Formula	Symmetry	System	Method	Remark	Result
cubic Ni3Si	Pm-3m	interstitial O (O_i) diffusion	r²SCAN+rVV10 + harmonic transition-state theory on rescaled r²SCAN geometries and vibrations	not checked against measurements	log10 of the diffusivity in m²/s (100 °C) -18.6; log10 of the diffusivity in m²/s (400 °C) -13.1; log10 of the diffusivity in m²/s (800 °C) -10.5; activation energy of diffusion (Arrhenius slope at 400 °C) 0.92 eV; log10 of the diffusion prefactor D0 in m²/s (400 °C) -6.2
tBuNH2 adsorbed on fluorinated α-Al2O3(0001), with 15.3 bridging F per nm²	-	coverage 0.73 × 10¹⁴ cm⁻², molecular state	r²SCAN+rVV10	not checked against measurements	adsorption energy (negative if bound) -0.38 eV
GaN	-	Ga-site Fe paired with a vacant N site, charge 0, spin 2, about Cs symmetry, nucleus: Fe with 3 N at 1.99 to 2.03 Å, part of the defect and with the most spin	r²SCAN on HSE06 geometries	transition-metal guests' couplings missed their lab check; the orbital term is left out, and may be large	isotropic ⁵⁷Fe hyperfine coupling a -6.97 MHz; axial ⁵⁷Fe hyperfine coupling b (A∥ = a + 2b) 4.62 MHz
reaction Ni(tmeda)Cl2* → Ni(CH3N(CH2)CH2CH2N(CH3)CH3)Cl2* + H* on Ni/Si-terminated NiSi(111) precovered with 2.6 Si per nm²	-	1.54 nm² cell, tmeda: tetramethylethylenediamine	harmonic transition-state theory on RPBE//rev-vdW-DF2	may be too fast, as any rise to the separated fragments isn't counted; may be bound too weakly, as this method favours another spin	log10 of the reaction probability per collision from the gas (300 °C) -17.5